Within WC, TaZrC in P3m1 is found to have an average DOS within approximately ±0.2 eV of the Fermi level of 0.997 states/eV per atom and an average Fermi velocity of 2.825 10⁵ m/s.
ordered WS$_{1.75}$Se$_{0.25}$ in P3m1, No. 156 (at 2 GPa) was studied in HSE06@PBE, where its calculated E$_{g}$^dir equals 1.982 eV.
Within LDA, LiPb2LaTi4O12 in I4/mmm (remark: doubtful) is found to have an electron effective mass m* of 0.61 mₑ.
Within AM05, BiVSe4 in P-6m2 (+1.5% biaxial strain in the (0001) plane) is found to have a net magnetic moment μ of 0.15 μB per atom.
Within PBEsol, Ca$_{2}$ZnO$_{2}$Cl$_{2}$ in I4/mmm, No. 139 is found to have a lattice parameter a of 3.950 Å, a c-axis lattice parameter of 14.40 Å, a density of 3.671 g cm⁻³, a ⟨d$_{NN}$⟩ of 2.314 Å, a shortest Zn nearest-neighbour distance of 1.975 Å and a maximum first-shell bond length around zinc of 1.975 Å.
RuCu$_{2}$Co$_{2}$ in I4/mmm, No. 139 was studied in PBE, where its average volume per atom equals 12.0 Å3/atom.
Cs$_{4}$HfSnCl$_{12}$ in R-3m, No. 166 (-3% biaxial strain in the (10-10) plane) was studied in PBEsol, where its calculated E$_{gap}$ equals 2.86 eV.
Within r2SCAN, RbPbI2Br in Pmmm (at 3 GPa) is found to have a calculated E$_{gap}$ of 2.09 eV.
Ga$_{2}$AlInO$_{6}$ in R3, No. 146 was studied in PBEsol, where its E$_{f}$ equals -2.15 eV/atom.
Within PBE, YVO4 in Cmmm (at 7.5 GPa) is found to have a lattice parameter a of 6.703 Å, a lattice constant b of 6.886 Å, a c-axis lattice parameter of 3.093 Å, a density of 4.742 g cm⁻³, a ⟨d$_{NN}$⟩ of 1.924 Å and an average nearest-neighbor distance at the 6-coordinate V site of 1.914 Å. In the lab, YVO4 (I41/amd) at ambient pressure shows a density of 4.22 g/cm³ (298 K).
Within PBE, an ultrathin sheet of GeSb$_{2}$SeTe$_{3}$ (+3.6% uniaxial strain in its plane, at right angles to a shortest lattice vector) is found to have a total energy per atom referenced to zero strain of 6.389 meV per atom and a 2D uniaxial stress σ (positive in tension) of 2.560 N/m.
Within MACE-MPA-0 (machine-learned potential), CuAlCr$_{2}$Te$_{6}$ in R3, No. 146 is found to have a Voigt–Reuss–Hill shear modulus of 11.65 GPa, a Young's modulus (Voigt–Reuss–Hill average) of 31.64 GPa, a C$_{11}$ of 68.86 GPa, a C$_{12}$ of 25.79 GPa, a C$_{13}$ of 27.25 GPa and a C$_{33}$ of 43.65 GPa.